First-principles data

compound & symmetry & theory & result \\
\hline
MnCoZnGa & I-42m & r2SCAN & magnetisation 0.91 T; spin polarisation at Fermi level -22 % \\
La2Ga4Al3 & Cmce & r2SCAN & states at the Fermi level 0.37 per eV per atom \\
SnSb6Te10 & R-3m & r2SCAN+rVV10 & electron density of states mass 0.66 m_e; effective density of conduction states at 300 K 1.3e+19 per cm³; distance to the next conduction band 0.02 eV; hole mass 0.12 m_e; hole density of states mass 0.11 m_e; effective density of valence states at 300 K 8.6e+17 per cm³ \\
Sc5Ru4Ge & P4/mmm & r2SCAN & formation energy -0.65 eV per atom \\
C6H14Cl2FeNO5 & P-1 & r2SCAN+rVV10 & electrons per atom (filled shells, C 2p) 2.7; band centre from the valence band top (filled shells, C 2p) -4.76 eV; electrons per atom (filled shells, O 2p) 4.8; band centre from the valence band top (filled shells, O 2p) -3.88 eV; electrons per atom (filled shells, Cl 3p) 5.6; band centre from the valence band top (filled shells, Cl 3p) -1.34 eV \\
Sc2CrC3 & Pbam & r2SCAN & magnetisation 0.19 T; spin polarisation at Fermi level 15 % \\
UCm6O12 & R-3 & r2SCAN shifted to the HSE06 gap & refractive index at long wavelengths 2.12; electronic permittivity 4.49; refractive index at 589 nm 2.18; birefringence at long wavelengths 0.032; birefringence at 589 nm 0.033; onset of direct absorption at 1 per μm 2.66 eV \\
TaVPd4 & Pmmm & r2SCAN & largest spin moment within a sphere 1.71 μB \\